Computed values

At the rev-vdW-DF2 level, CHOH on Cp-precovered Mo(321) (2.4 Cp/nm²) (slab cell with a surface area of 1.67 nm²) (remark: the layer has a lower arrangement that the search missed) shows a minimum bond length from adsorbed-species carbon to surface molybdenum of 2.14 Å, a minimum bond length from adsorbed-species oxygen to surface molybdenum of 2.37 Å, an internal C-H bond length of the adsorbate of 1.13 Å, an internal C-O bond length of the adsorbate of 1.46 Å and an internal O-H bond length of the adsorbate of 1.00 Å.